Computed values

When Li on Al's site next to interstitial H in wurtzite AlN (P63mc) (charge 0, spin 1/2, about Cs symmetry, nucleus: N with 4 Al at 1.88 to 1.90 Å, 2.9 Å from the atom with the most spin, mean of 2 alike) is calculated with r²SCAN on HSE06 geometries (remark: in a test radical the isotropic part was over 25% off the all-electron value), the isotropic ¹⁴N hfcc is 3.69 MHz and the dipolar hyperfine coupling T of ¹⁴N (A∥ = A_iso + 2T) is 2.86 MHz.

We ran DD-PBE0 on HSE06 geometries on the (Si(B) + V(N)) complex in h-boron nitride (at the measured lattice, charge +1, spin 1/2, about C2 symmetry, nucleus: N with 3 B at 1.41 to 1.45 Å, 1.41 Å from the atom with the most spin, mean of 2 alike) and found that its isotropic ¹⁴N hfcc is 13.6 MHz, its dipolar hyperfine coupling T of ¹⁴N (A∥ = A_iso + 2T) is 2.45 MHz, its e²Qq/h (¹⁴N) is -0.30 MHz and its integrated spin magnetization in the atom's Voronoi volume is 0.030 electrons.

We ran r²SCAN on HSE06 geometries on the (As(N) + Mn(Ga)) complex in wurtzite gallium nitride (charge 0, spin 2, about C3v symmetry, nucleus: N with 4 Ga at 1.99 to 2.01 Å, 2.54 Å from the atom with the most spin) (remark: in a test radical the isotropic part was over 25% off the all-electron value) and found that its isotropic ¹⁴N hfcc is 1.67 MHz and its dipolar hyperfine coupling T of ¹⁴N (A∥ = A_iso + 2T) is 0.20 MHz.

When Cd(Si) in β-silicon nitride (charge -1, spin 1/2, about Cs symmetry, nucleus: N with 2 Si at 1.73 Å and 1 Cd at 2.14 Å, with the most spin) is calculated with PBEsol on HSE06 geometries, the isotropic ¹⁴N hfcc is 15.5 MHz, the dipolar hyperfine coupling T of ¹⁴N (A∥ = A_iso + 2T) is 27.1 MHz, the e²Qq/h (¹⁴N) is 3.19 MHz and the integrated spin magnetization in the atom's Voronoi volume is 0.561 electrons.